- underdense amorphous InGaZnO4 of density 5.24 g/cm³, Ga atom (bonded to 4 O; 3.22 Å from the defect) at interstitial H (charge +1; as a hydroxyl; nearest metals Zn at 2.6 Å, Zn at 2.6 Å, In at 2.8 Å, In at 2.9 Å and Ga at 3.2 Å): r²SCAN (remark: such values missed their lab check; a learned potential made the glass) quadrupole coupling C_Q of ⁷¹Ga 20.8 MHz, field-gradient asymmetry η 0.61